DFT results

When Ga3AlN2AsP (Cm, monoclinic) (under biaxial strain of +0.75% in the (010) plane) is calculated with PET-OMat-S (machine-learned potential), the cell volume per atom is 16 A^3/atom. We ran PBE+D3(BJ) on BiSbSe3 (Pnma, orthorhombic) and found that its cell volume per atom is 27 A^3/atom.